{"compound": "a single Ge adatom on bare α-quartz SiO2(0001), closed by siloxane bridges", "method": "r2SCAN+rVV10", "nearest-neighbor O distance at the lowest-energy site [angstrom]": 2.44, "perpendicular height over the clean surface's highest atom, in the most favorable site [angstrom]": 2.40, "Bader charge q in the most favorable site [e]": 0.02, "absolute Hirshfeld spin moment of the adatom at its most stable site [μB]": 1.79}
{"compound": "InGaZnO₄ (indium gallium zinc oxide)", "space_group": "No. 10", "system": "V(In)-Mg(Zn) associate, ordered-cation cell, In site, coordination number 6 (O), d_avg = 2.19 Å, M = 1 μB (q = -2), M = 0 μB (q = -3)", "method": "r2SCAN", "remark": "the same atoms are lower as another defect; the pair isn't bound at some charges; from an extrapolated curve; such values missed their lab check", "Franck–Condon relaxation energy in charge state -2 after a vertical transition from charge state -3 [eV]": 0.36, "Huang–Rhys factor in charge state -2, starting from the geometry of charge state -3": 7.5}
{"compound": "the gas-phase ligand exchange In(C2H5)F2 + Zn(C2H5)2 → In(C2H5)2F + Zn(C2H5)F", "method": "transition-state theory with Eckart tunneling on PBE0-D3(BJ)//ωB97X-D3(BJ)", "remark": "not checked against measurements; overstated, as the saddle lies below the reactants; the pair may be trapped as a complex", "log10 rate constant (cm3 molecule-1 s-1, 100 °C, high-P limit)": -10.6, "log10 rate constant (cm3 molecule-1 s-1, 200 °C, high-P limit)": -11.8, "log10 rate constant (cm3 molecule-1 s-1, 300 °C, high-P limit)": -12.5, "log10 rate constant (cm3 molecule-1 s-1, 400 °C, high-P limit)": -13.0}
{"compound": "hydroxylated m-HfO₂(001), 7.6 bridging OH groups per nm²", "system": "ordered monolayer of the aminosilane C22H49NSi (O-H* + R-SiMe2(NMe2) → O-SiMe2R* + HNMe2, R = octadecyl), 2.53 molecules/nm², 2 per cell", "method": "optB88-vdW on rev-vdW-DF2 geometries", "remark": "not checked against measurements", "reaction energy per molecule relative to the uncoated surface and gas-phase molecules (negative = favorable) [eV]": -2.75}